We ran PBEsol on PdSnTe$_2$ (R$\bar{3}$m) and found that its phonon-limited resistivity at 300 K is 15 μΩ cm.
We ran PBEsol on Ca2Pt3Sn (R-3m) and found that its phonon-limited resistivity at 300 K is 15 μΩ cm.
We ran r2SCAN on Mg2Pd3Sn (P-3m1) and found that its phonon-limited resistivity at 300 K is 8 μΩ cm.
We ran r2SCAN on V$_2$GaC (R3m) and found that its phonon-limited resistivity at 300 K is 20 μΩ cm.